Calculated properties

crystal  space group  method  result
Mn2FeI6  C2/m  r²SCAN+U+rVV10  hole density of states mass 3.9 m_e; effective density of valence states at 300 K 2e+20 per cm³; distance to the next valence band of its spin 0.01 eV
SrMgCu2Ge2  No. 164  r2SCAN  volume 19 Å³/atom
Ti2NbAuC  No. 123  r2SCAN  magnetic moment 0.2 μB/atom
Ra2LuCmO6  No. 225  r2SCAN  nearest neighbours (Cm–O) 2.17 Å; nearest neighbours (Lu–O) 2.19 Å; nearest neighbours (Ra–O) 3.08 Å
CaAu2GaAl  P4/nmm  r2SCAN  permittivity at 633 nm (ε1) -19; permittivity at 633 nm (ε2) 16
AgBi4F13  No. 82  r2SCAN  bulk over shear modulus 1.90; longitudinal sound speed 3.36 km/s; transverse sound speed 1.87 km/s; mean sound speed 2.08 km/s; Debye temperature 258 K; minimum lattice thermal conductivity 0.68 W/(m K)
Pd7Zn  No. 225  r2SCAN  elastic constant (C11) 215 GPa; elastic constant (C12) 160 GPa; elastic constant (C44) 76.5 GPa
CsSmMo2O8  P-3m1  r2SCAN  mean Bader basin volume (Cs) 36.9 Å³; mean Bader basin volume (Sm) 16.1 Å³; mean Bader basin volume (Mo) 11.7 Å³; mean Bader basin volume (O) 20.2 Å³